Compound; Symmetry; System; Functional; Remark; Result
Cd₂InVAs₄; I4̄; Ti substituting for vanadium (Ti_V), 1 in 4; HSE06; -; substitution energy -0.6 eV
HoNi2Ge2; I4/mmm; -; HSEsol; not the ground state; "density of states within about 0.2 eV of the Fermi level 0.966 states/eV per atom; spin polarisation near the Fermi level -74.30 %; largest spin moment on one atom 3.578 μB"